DFT results

* Li4SmMg3 in Cmcm: r²SCAN (remark: 4f moments left out) net magnetic moment μ 0.0 μB per atom
* spinel ZnCo2O4: r²SCAN+U net magnetic moment μ 0.0 μB per atom
* Rb2NiI4 in P4/mmm, No. 123: r²SCAN+rVV10 net magnetic moment μ 0.0 μB per atom
* BaScO2F in P4/mmm, No. 123: r²SCAN net magnetic moment μ 0.0 μB per atom